{"formula": "rhombohedral Pb3Zn2Te5", "sg": "R-3m", "xc": "PBEsol", "DOS within ~0.2 eV of EF [states/eV per atom]": 0.121}
{"formula": "tetragonal CeLaCd3Pb3", "sg": "P-4m2", "case": "-1.2% biaxial strain in the (100) plane", "xc": "r2SCAN", "DOS within ~0.2 eV of EF [states/eV per atom]": 1.020, "energy relative to the unstrained structure [meV per atom]": 2.280, "mean biaxial stress (tension positive) [GPa]": -1.083}
{"formula": "orthorhombic AuCuZn2", "sg": "Pmmn", "case": "-2.4% biaxial strain in the (001) plane", "xc": "LDA", "DOS within ~0.2 eV of EF [states/eV per atom]": 0.287}
{"formula": "MoCu3", "sg": "P63/mmc", "xc": "PBEsol", "DOS within ~0.2 eV of EF [states/eV per atom]": 0.802, "ΔE relative to Pmmn [meV per atom]": 3.60}
{"formula": "hexagonal BiTiO3", "sg": "P6_3/mmc", "xc": "MS-PBEl", "DOS within ~0.2 eV of EF [states/eV per atom]": 0.491}
{"formula": "hexagonal titanium carbide", "sg": "P-6m2", "xc": "PBEsol+SOC", "DOS within ~0.2 eV of EF [states/eV per atom]": 0.216}
{"formula": "A15 Nb3Si", "case": "-2.25% biaxial strain in the (001) plane", "xc": "r2SCAN+rVV10", "DOS within ~0.2 eV of EF [states/eV per atom]": 0.979, "mean biaxial stress (tension positive) [GPa]": -8.247}
{"formula": "hexagonal SiGe2", "sg": "P6_222", "xc": "OFR2", "DOS within ~0.2 eV of EF [states/eV per atom]": 0.420}
{"formula": "orthorhombic Zr3AlN", "sg": "Cmcm", "case": "+1.6% biaxial strain in the (010) plane, other dimensions held", "xc": "HSE06", "DOS within ~0.2 eV of EF [states/eV per atom]": 0.390, "energy relative to the unstrained structure [meV per atom]": 10.09, "mean biaxial stress (tension positive) [GPa]": 5.650}
{"formula": "cubic niobium", "sg": "Im-3m", "case": "-0.8% biaxial strain in the (110) plane", "xc": "r2SCAN", "DOS within ~0.2 eV of EF [states/eV per atom]": 1.471, "⟨vF⟩ [10⁵ m/s]": 5.778, "energy relative to the unstrained structure [meV per atom]": 0.788, "mean biaxial stress (tension positive) [GPa]": -1.138}
{"formula": "CoIr2In3", "sg": "P-3m1", "xc": "r2SCAN", "DOS within ~0.2 eV of EF [states/eV per atom]": 0.364, "spin polarization near the Fermi level [%]": 26.90, "largest local spin magnetic moment μ_spin [μB]": 1.585}
{"formula": "tetragonal MgZrAg", "sg": "P4/nmm", "xc": "PBEsol+SOC", "DOS within ~0.2 eV of EF [states/eV per atom]": 0.398}